DFT results

Measurements on Si (Fd-3m) find a band gap of 1.12 eV (cubic, 298 K). HSE predicts that Si (silicon) has a calculated band gap of 1.14 eV.